Calculated properties

O_i near the o-HfO2(100)/a-SiO2 interface, 0.5 Å from interface 1 inside amorphous SiO2, coordinated by 1 Hf + 1 O in the +1 charge state and by 1 Hf + 1 Si in the -2 state by HSE06 (remark: one site in one model; a metastable level; this method missed its lab check) -> vertical level for charge +1 → 0 above the VBM of orthorhombic HfO2 3.78 eV, E(q = 0, geometry of q = +1) − E(q = 0, relaxed geometry) 1.69 eV, vertical level for charge 0 → +1 above the VBM of orthorhombic HfO2 0.52 eV, E(q = +1, geometry of q = 0) − E(q = +1, relaxed geometry) 1.56 eV, mass-weighted structural difference between the equilibrium geometries in charge states +1 and 0 3.0 amu^½ Å